Computed values

a-CaO on a Si3Ge substrate by r2SCAN (remark: a learned potential made the glass; this method failed its lab check) -> volumetric mass density of the gate dielectric 2.974 g/cm^3, high-frequency dielectric constant of the insulator 3.377